First-principles data

Compound	Case	Functional	Remark	Transition level above valence band of amorphous InGaZn4O7 (+6/+2) [eV]
an O vacancy with 2 N in place of 2 O beside it near the interface of amorphous HfO2 on amorphous InGaZn4O7	0.6 Å into the amorphous InGaZn4O7 from interface 1	r²SCAN	one site in one model; the glass itself may hold the carrier; involves a charge at which two N have bonded as N2 or its anion; the defect moves or rebonds away from this site; includes a wider rearrangement of the stack; an unsure charge correction; the same calculation in HSE06 missed its lab check	0.75